| Compound | Space group | System | Method | Remark | Result |
|---|---|---|---|---|---|
| beta-trisilicon tetranitride | - | (C_{Si}–C_{N}) defect complex, lowest-energy configuration for each charge state | DD-r²SCAN | the supercell may bias an open shell's anisotropy; not checked against measurements | lowest principal value of the elastic dipole (positive if it expands the crystal) (charge 0) -18.1 eV; middle principal value of the elastic dipole (positive if it expands the crystal) (charge 0) -11.1 eV; highest principal value of the elastic dipole (positive if it expands the crystal) (charge 0) -7.7 eV |
| monoclinic hafnium dioxide | - | (Si_{Hf}–La_{Hf}) defect complex, lowest-energy configuration for each charge state | DFT-HSE06 | not checked against measurements | lowest principal value of the elastic dipole (positive if it expands the crystal) (charge -1, Fermi level at the valence band top) 0.4 eV; middle principal value of the elastic dipole (positive if it expands the crystal) (charge -1, Fermi level at the valence band top) 19.2 eV; highest principal value of the elastic dipole (positive if it expands the crystal) (charge -1, Fermi level at the valence band top) 22.0 eV |
| β-gallia | - | Ir_{Ga} defect, lowest-energy configuration for each charge state | DFT-r2SCAN | the supercell may bias an open shell's anisotropy; not checked against measurements | lowest principal value of the elastic dipole (positive if it expands the crystal) (charge +1, Fermi level at the valence band top) 1.5 eV; middle principal value of the elastic dipole (positive if it expands the crystal) (charge +1, Fermi level at the valence band top) 3.8 eV; highest principal value of the elastic dipole (positive if it expands the crystal) (charge +1, Fermi level at the valence band top) 5.3 eV |
| hexagonal gallium mononitride | - | (N_{i}–Ge_{Ga}) defect complex, lowest-energy configuration for each charge state | DFT-HSE06 | not checked against measurements | lowest principal value of the elastic dipole (positive if it expands the crystal) (charge +1, Fermi level at the valence band top) 7.3 eV; middle principal value of the elastic dipole (positive if it expands the crystal) (charge +1, Fermi level at the valence band top) 13.6 eV; highest principal value of the elastic dipole (positive if it expands the crystal) (charge +1, Fermi level at the valence band top) 21.5 eV |
| HfZrO4 (hafnium zirconate) | No. 7 | (Ti_{Hf}–Al_{Zr}) defect complex, ordered alloy, ground-state structure in each charge state | DD-r²SCAN | not checked against measurements | lowest principal value of the elastic dipole (positive if it expands the crystal) (charge -1, Fermi level at the valence band top) -16.4 eV; middle principal value of the elastic dipole (positive if it expands the crystal) (charge -1, Fermi level at the valence band top) -6.1 eV; highest principal value of the elastic dipole (positive if it expands the crystal) (charge -1, Fermi level at the valence band top) 0.1 eV |
| α-quartz silicon(IV) oxide | - | (C_{Si}–C_{O}) defect complex, lowest-energy configuration for each charge state | DFT-r2SCAN | depends on the cell's size; not checked against measurements | lowest principal value of the elastic dipole (positive if it expands the crystal) (charge 0) -11.3 eV; middle principal value of the elastic dipole (positive if it expands the crystal) (charge 0) 1.0 eV; highest principal value of the elastic dipole (positive if it expands the crystal) (charge 0) 9.5 eV |
| alpha-aluminium oxide | - | (Zr_{Al}–Ge_{Al}) defect complex, lowest-energy configuration for each charge state | DFT-HSE06 | not checked against measurements | lowest principal value of the elastic dipole (positive if it expands the crystal) (charge 0) 27.4 eV; middle principal value of the elastic dipole (positive if it expands the crystal) (charge 0) 34.8 eV; highest principal value of the elastic dipole (positive if it expands the crystal) (charge 0) 34.8 eV |
| wurtzite aluminium nitride | No. 186 | (Ti_{Al}–Mg_{Al}) defect complex, lowest-energy configuration for each charge state | DFT-r2SCAN | not checked against measurements | lowest principal value of the elastic dipole (positive if it expands the crystal) (charge 0) 6.2 eV; middle principal value of the elastic dipole (positive if it expands the crystal) (charge 0) 11.5 eV; highest principal value of the elastic dipole (positive if it expands the crystal) (charge 0) 11.5 eV |